Y<sub>4</sub>FeB<sub>14</sub> (space group No. 128) | r2SCAN | DOS at E<sub>F</sub>: 0.19 per eV per atom